First-principles data

DFT (r2SCAN) run on TiAl14 (space group P42/mnm) finished: average atomic basin volume of titanium from Bader analysis = 12.1 Å^3, average atomic basin volume of aluminum from Bader analysis = 16.6 Å^3